{"formula": "InGaZnO4", "sg": "P2/m", "case": "Mg on Zn's site next to Si on Ga's site, Ga and Zn ordered in rows, charge +1, C1 symmetry", "xc": "PBEsol at r²SCAN's lattice", "⟨d(Si–O)⟩ over 4 O neighbors of the defect Si [Å]": 1.681}